Simulation summary

Formula & Case & Functional & Remark & Principal value of A(⁹⁵Mo) smallest in magnitude [MHz] & Principal value of A(⁹⁵Mo) second largest in magnitude [MHz] & Largest-magnitude principal component of the molybdenum-95 hyperfine interaction [MHz] & ⁹⁵Mo Fermi-contact coupling A$_{FC}$ (core-polarization part) [MHz] \\
\hline
gallium mononitride & molybdenum interstitial defect (Mo$_\text{i}$), charge +2, spin 1, about Cs symmetry, nucleus: Mo with 6 N at 2.08 to 2.43 Å and 5 Ga at 2.31 to 2.69 Å, part of the defect and with the most spin & DFT-HSE06 & transition-metal guests' couplings missed their lab check; the orbital term is left out, and may be large & 55.1 & 80.9 & 96.9 & 14.1 \\